Computed values

With HSE06, we obtain for Ru on Mg's site in rutile MgF2 [P42/mnm] (remark: this charge state isn't settled) a nearest-neighbour distance d_NN of Ru (neighbour: F), charge +2 of 1.88 Å, a Ru dopant offset from the lattice site at q = +2 of 0.00 Å, a nearest-neighbour distance d_NN of Ru (neighbour: F), charge +1 of 1.97 Å, a Ru dopant offset from the lattice site at q = +1 of 0.00 Å, a nearest-neighbour distance d_NN of Ru (neighbour: F), charge 0 of 2.06 Å and a Ru dopant offset from the lattice site at q = 0 of 0.01 Å. Calculations on Ru(Al) in α-aluminium fluoride [No. 167] with HSE06 yield a nearest-neighbour distance d_NN of Ru (neighbour: F), charge -1 of 2.03 Å and a Ru dopant offset from the lattice site at q = -1 of 0.00 Å.